Calculated properties

optB88-vdW//rev-vdW-DF2 predicts that the reaction RuCp2* → Ru(cyclo[CCHCHCHCH])(Cp)* + H* on Ru(0001) precovered with 7.5 NH per nm² (1.59 nm² cell) (remark: the same calculation in rev-vdW-DF2 missed its lab check on clean surfaces' barriers) has an activation barrier from the adsorbed reactant of 0.66 eV.